Simulation summary

formula  symmetry  case  theory  remark  result
Ca3Mg2Ga4  C2/m  (110) surface, 12.4 Å film  hybrid DFT (HSE06)  -  computed bandgap 0.00 eV
InNiNb₄C₂  P6̄m2  neutral In-on-Nb antisite (InNb) (site 2 of 2), 32-site supercell  r2SCAN+rVV10  -  DOS near EF (about ±0.4 eV) 0.481 states/eV per atom
Cu2HgSiS4  I-42m  -  vdW-DF2  -  formation enthalpy -0.45 eV per atom
Sn₄CuPd  Fmmm  -  hybrid DFT (HSE06)  -  DOS near EF (about ±0.4 eV) 0.348 states/eV per atom
Heusler GaCo₂Fe  -  -  PBEsol+DMFT  -  maximum dynamically screened moment of a d shell in the paramagnetic state 2.600 Bohr magnetons; maximum equal-time d-shell moment 2.802 Bohr magnetons
Al₅Ir₂Co₂Pt  Cm  -  DFT-PBEsol  -  lattice constant a 7.462 Å; length of lattice vector b 4.038 Å; lattice constant c 8.700 Å; density ρ 10.77 g/cm^3; nearest-neighbor distance averaged over all atoms 2.515 Å; mean nearest-neighbour (NN) distance of iridium for a coordination number of 8 2.555 Å
Pd₅Sc₄Y  P4/mmm  (110) slab, 9.4 Å thick film  DFT-PBEsol  -  E_vac − EF 3.47 eV
Cu4Pd2Co8NiPt  I4/mmm  -  v2-sregTM  -  magnetic moment 1.00 μ_B/atom
AlIn₂BSb₄  Pmm2  Ga atom occupying a B lattice site (GaB), site fraction 1/4  hybrid DFT (HSE06)  -  substitutional energy -2.33 eV
HfSi2O6  C2/c  -  DD-r2SCANH  -  computed largest gap near EF 9.463 eV; computed HOMO-LUMO energy gap ΔEHL 9.463 eV
NbRh  Pmma  -  DFT-PBEsol  -  lattice constant a 13.60 Å; length of lattice vector b 2.824 Å; lattice constant c 4.793 Å; density ρ 10.60 g/cm^3; nearest-neighbor distance averaged over all atoms 2.742 Å; shortest nearest-neighbor distance 2.739 Å
Cr₂Hf₄CN₅  P3̄m1  -  DFT-PBEsol  -  lattice constant a 3.147 Å; lattice constant c 14.81 Å
La3Pd5Si  C2/m  Ni substituting for Pd (12-fold site), 1 in 20  DFT-PBEsol  -  DOS near EF (about ±0.4 eV) 0.538 states/eV per atom
Cu2ZnSiS2Se2  Fmm2  B substituting for Si, 1 in 4  optB86b-vdW  -  computed largest gap near EF 0.957 eV; computed HOMO-LUMO energy gap ΔEHL 0.000 eV
Al₅Ir₆Zr  Cmmm  (010) slab, 6.3 Å thick film  DFT (r2SCAN)  -  E_vac − EF 5.04 eV
Zn₂Ca₂Sr  -  (100)-oriented film, approximately 9 Å thick, indexed in the ordered unit cell, with Mg on the outermost Ca sites  hybrid DFT (HSE06)  -  E_vac − EF 3.02 eV
Na4GeO4  P-1  H substituting for O (site 2 of 4), 1 in 16  DFT (LDA)  doubtful: it includes the strain energy of another functional's geometry  substitutional energy 5.41 eV
InCa₄Sb  P4/mmm  (101) slab, 12.9 Å thick film  DFT-PBEsol  -  E_vac − EF 2.44 eV
ScGeBiTe₄  R3m  nanosheet, 1L  hybrid DFT (HSE06)  -  computed direct band gap 1.285 eV
titanium ditelluride  P6₃mc  S atom occupying a Te lattice site (STe) (site 1 of 2), site fraction 1/16  r2SCAN+D3(BJ)  -  substitutional energy -1.09 eV
Bi₃Ag₄Mg₄Sb  I4mm  -  DFT-PBEsol  -  computed bandgap 0.00 eV
Ca₅SrS₆  C2/m  -  PET-MAD-S 1.6+D3(BJ) (machine-learned potential)  -  arithmetic mean of the Voigt and Reuss shear moduli 39.93 GPa; VRH-averaged elastic modulus E 98.07 GPa; isotropic Poisson ratio (VRH) 0.228; longitudinal acoustic velocity (polycrystalline average) 6.332 km/s; speed of sound (shear waves, polycrystal) 3.759 km/s; θD from elastic constants 432.5 K
SnMn₃  P6₃/mmc  (101̄0) slab, 13.9 Å thick film  DFT-PBEsol  doubtful  magnetic moment 0.95 μ_B/atom
InAu₂Ca  Fm3̄m  -  optB88-vdW  -  DOS near EF (about ±0.4 eV) 0.360 states/eV per atom
Al₈PtNiCo₄Ru₂  I4/mmm  -  MVS  -  DOS near EF (about ±0.4 eV) 0.413 states/eV per atom
Al₃Pd₄Hf  R3̄m  Zr atom occupying a Hf lattice site (ZrHf), site fraction 1/4  BEEF-vdW  -  substitutional energy 0.05 eV
SnIn₂Ni₆Sb  Pmm2  neutral In vacancy (VIn) (site 1 of 2), 30-site supercell, all Δμ = 0 relative to the elemental phases  DFT (r2SCAN)  -  ΔEf 2.97 eV
Mg2HfGa5  P-1  neutral Ga interstitial, 32-atom cell  DFT (r2SCAN)  -  maximum host-atom displacement 1.161 Å
AuPt₂Hf  P4/mmm  -  hybrid DFT (HSE06)  doubtful: it includes the strain energy of another functional's geometry  formation enthalpy -0.95 eV per atom
smirnite (Bi₂TeO₅)  -  Hf atom occupying a Bi lattice site (HfBi) (3-fold site), site fraction 1/8  rVV10  -  substitutional energy -4.80 eV
RuSrSi₂  P2₁/m  (010) slab, 8.1 Å thick film  DFT-PBEsol  -  surface energy γ 1.32 J m-2
MnIr₂Te₆  -  (010)-oriented film, approximately 8 Å thick, indexed in the ordered unit cell, with Nb on the outermost Ir sites  DFT-PBEsol  -  computed bandgap 0.00 eV